Simulation summary

Within r²SCAN+rVV10, C$_{16}$H$_{12}$Cl$_3$NO$_4$ [P1, no. 1] is found to have an avg. Bader vol. (C) of 9.4 Å^3, an avg. Bader vol. (H) of 6.1 Å^3, an avg. Bader vol. (O) of 16.5 Å^3, an avg. Bader vol. (N) of 7.3 Å^3 and an avg. Bader vol. (Cl) of 30.7 Å^3.

Within r2SCAN, MnFe [Imma, no. 74] is found to have an elastic shear modulus of 70.8 GPa, an E-modulus of 176 GPa, a Poisson's ratio (μ) of 0.25, a ρ$_{calc}$ of 7.17 g/cm^3, a bulk modulus of 114 GPa and an A$_U$ of 2.8.

Within r2SCAN, Hf$_2$TiPd$_4$P$_4$ [Pm, no. 6] is found to have an elastic stiffness constant C$_{44}$ of 75.9 GPa, an elastic stiffness constant C$_{55}$ of 63.5 GPa, an elastic stiffness constant C$_{66}$ of 86.5 GPa, an elastic stiffness constant C$_{15}$ of 4.7 GPa, an elastic stiffness constant C$_{25}$ of -6.0 GPa and an elastic stiffness constant C$_{35}$ of 7.3 GPa.

KUVO$_6$ [P2$_1$/c, no. 14] was studied in r2SCAN, where its m$_e$* equals 5.50 m_e.

KGaBr3 [P21/m] was studied in r²SCAN+rVV10, where its average QTAIM charge of K equals 0.85 e, its average QTAIM charge of Ga equals 0.99 e and its average QTAIM charge of Br equals -0.61 e.

Within r2SCAN, La$_4$Si$_2$O$_7$Se$_3$ [I4$_1$/amd, no. 141] is found to have a d$_{NN}$(Si–O) of 1.63 Å, a d$_{NN}$(La–O) of 2.44 Å and a d$_{NN}$(La–Se) of 2.99 Å.

Within r²SCAN+rVV10, Sr3BiTe4 [I4/mmm] is found to have an interband imaginary permittivity ε″ at 3 eV of 3.2 and an interband imaginary permittivity ε″ at 5 eV of 6.2.

Ba$_{11}$Ta$_6$S$_{26}$ [P1, no. 1] was studied in r²SCAN+rVV10, where its average QTAIM charge of Ba equals 1.53 e, its average QTAIM charge of Ta equals 2.17 e and its average QTAIM charge of S equals -1.15 e.

FeIr2Pt [C2/m] was studied in r2SCAN, where its Fermi-level DOS including spin-orbit effects equals 0.79 per eV per atom and its spin-orbit-corrected cohesive energy E$_{coh}$ equals 5.74 eV atom⁻¹.

Within r²SCAN+rVV10, CdGaSbSe [R3m, no. 160] is found to have a bulk/shear modulus ratio of 2.23, a P-wave velocity V$_P$ of 3.94 km s⁻¹, a shear wave velocity of 2.09 km s⁻¹, a Debye sound velocity v$_D$ of 2.33 km s⁻¹, a Debye temperature of 228 K and a κ$_{min}$ of 0.49 W/(m·K).

Rb2NpF8 [I4/mmm] was studied in r2SCAN, where its E$_{hull}$ equals 0.0 meV per atom, its cohesive energy equals 4.37 eV atom⁻¹, its ρ$_{calc}$ equals 3.85 g/cm^3 and its ΔH$_f$ (incl. SOC) equals -3.228 eV atom⁻¹.

Within r2SCAN, LiSi$_2$BO$_6$ [Ibam, no. 72] is found to have an avg. Bader vol. (Li) of 3.4 Å^3, an avg. Bader vol. (Si) of 2.7 Å^3, an avg. Bader vol. (B) of 1.1 Å^3 and an avg. Bader vol. (O) of 17.2 Å^3.

Hf3TiAs2P2 [P3m1] was studied in r2SCAN, where its d$_{NN}$(Ti–P) equals 2.46 Å, its d$_{NN}$(Hf–P) equals 2.56 Å, its d$_{NN}$(Ti–As) equals 2.67 Å and its d$_{NN}$(Hf–As) equals 2.74 Å.

CsLaNiBr6 [P312] was studied in HSE06, where its calculated bandgap equals 3.91 eV.

ScAs3S6 [P21/m] was studied in r²SCAN + SOC, where its valence-band spin-splitting energy equals 0.00 meV, its valence-band spin-splitting strength α$_v$ equals 0.00 eV Å, its spin splitting of the conduction band equals 0.00 meV and its conduction-band spin-splitting constant α equals 0.00 eV Å.

BaMg$_2$Zn [R3m, no. 160] was studied in r2SCAN, where its atomic volume equals 31.3 Å3/atom.